compound	space group	functional	remark	Pugh's ratio B/G	longitudinal sound velocity [km s⁻¹]	transverse speed of sound [km s⁻¹]	average acoustic velocity [km s⁻¹]	Debye temperature [K]	minimum phonon thermal conductivity [W/mK]
As1 Ni2 Zr1	P6<sub>3</sub>/mmc	DFT-r2SCAN	metallic, and in good metals electrons carry most of the heat	2.44	5.71	2.94	3.29	405	1.1
B6 Cl1 Na3 O10	P2<sub>1</sub>2<sub>1</sub>2<sub>1</sub>	DFT-r2SCAN	-	1.39	6.01	3.64	4.02	526	1.4
F11 Ni6 O1	Cm	r²SCAN+U	-	2.85	6.14	3.00	3.37	450	1.4
C<sub>18</sub>H<sub>16</sub>CdN<sub>14</sub>O<sub>2</sub>	P-1	r²SCAN+rVV10	-	3.13	4.53	2.15	2.41	340	1.1
Ni5 Sc1 Si2	Immm	DFT-r2SCAN	metallic, and in good metals electrons carry most of the heat	2.19	6.55	3.49	3.90	501	1.4
Ge2 Ni3 Y2	C2/m	DFT-r2SCAN	metallic, and in good metals electrons carry most of the heat	2.38	5.07	2.63	2.94	343	0.88
YAg2Sn2	I4/mmm	DFT-r2SCAN	metallic, and in good metals electrons carry most of the heat	3.14	3.74	1.77	1.99	207	0.50
RbCoC4O4	C2/c	DFT-r2SCAN	-	2.70	2.64	1.32	1.48	165	0.41